{"compound": "Sr3Co2RhIr3Ge6", "space_group": "F222", "method": "DFT (r2SCAN)", "mean distance from Co to its 4 nearest neighbours [Å]": 2.391}